First-principles data

When Rh8CoNi (P2/m) is calculated with LDA (remark: doubtful: it includes the strain energy of another functional's geometry), the ΔH_mix relative to Rh4Co (R-3m) and Rh4Ni (R-3m) is 0.760 meV/atom.